r²SCAN+rVV10 run on Ge3Ir2Te3 (R-3, #148) finished: mean electron effective mass = 0.36 electron masses